Simulation summary

When C on O's site next to Zr on In's site in bixbyite In2O3 (space group Ia-3) is calculated with DFT (r2SCAN) (remark: C_O–Zr_In(+7) may not be converged; the host may rearrange around C_O–Zr_In(+5); C_O–Zr_In(+5) may not be converged), the transition level above valence band (+7/+5) is 0.07 eV.
When F on O's site in C3H12NNaO8P2 (space group P-1) (site 2i at 0.36 0.3 0.97) is calculated with hybrid DFT (HSE06), the transition level above valence band (+1/-1) is 3.40 eV and the transition level below conduction band (+1/-1) is 3.27 eV.
We ran hybrid DFT (HSE06) on an Ag vacancy (V_{Ag}) in monoclinic Sr2YAg5S6 (space group No. 12) (4i site at (0.35, 0, 0.04)) and found that its transition level above valence band (0/-1) is 0.06 eV and its transition level below conduction band (0/-1) is 2.23 eV.
We ran hybrid DFT (HSE06) on Ru replacing Ba (Ru_{Ba}) in tetragonal BaTiO3 (remark: further charges may be stable; By its imaginary polar vibration the perfect crystal would distort at 0 K, and these numbers are for the undistorted form) and found that its transition level above valence band (+4/+2) is 1.12 eV, its transition level below conduction band (+4/+2) is 2.23 eV, its transition level above valence band (+2/+1) is 1.79 eV, its transition level below conduction band (+2/+1) is 1.56 eV, its transition level above valence band (+1/0) is 2.22 eV and its transition level below conduction band (+1/0) is 1.13 eV.
When Mg replacing Hf next to In replacing Hf (Mg_{Hf}–In_{Hf}) in baddeleyite-type HfO2 is calculated with hybrid DFT (HSE06) (remark: the host may rearrange around In_Hf–Mg_Hf(+1); the host may rearrange around In_Hf–Mg_Hf(0)), the transition level above valence band (+1/0) is 0.44 eV and the transition level below conduction band (+1/0) is 5.25 eV.
We ran hybrid DFT (HSE06) on Mg replacing Tb (Mg_{Tb}) in tetragonal TbBi2O4Br (space group No. 123) (remark: further charges may be stable; 4f levels left out) and found that its transition level above valence band (+1/-1) is 0.56 eV and its transition level below conduction band (+1/-1) is 1.71 eV.
We ran DFT (r2SCAN) on Mn replacing Ga next to As replacing N (Mn_{Ga}–As_{N}) in alpha-GaN and found that its transition level above valence band (+2/+1) is 0.38 eV, its transition level above valence band (+1/0) is 1.00 eV and its transition level above valence band (0/-1) is 2.22 eV.
When B replacing Si (B_{Si}) in cubic Si3N4 (8a site at (0.12, 0.12, 0.12)) is calculated with hybrid DFT (HSE06), the transition level above valence band (+1/0) is 0.37 eV, the transition level below conduction band (+1/0) is 4.38 eV, the transition level above valence band (0/-1) is 0.47 eV and the transition level below conduction band (0/-1) is 4.28 eV.